| crystal | space group | case | method | largest spin moment on one atom [μB] |
|---|---|---|---|---|
| AgSnCrSe<sub>3</sub> (silver tin chromium selenide) | Cmcm | (010)-oriented surface, d<sub>slab</sub> = 7.2 Å | hybrid DFT (HSE06) | 3.074 |